Simulation summary

Sr2ZrGeO6 in R-3 was studied in r²SCAN, where its volume per atom equals 12.4 Å³/atom. Within r²SCAN, Sn2Hf2C in P-3m1, trigonal is found to have a volume per atom of 20.6 Å³/atom.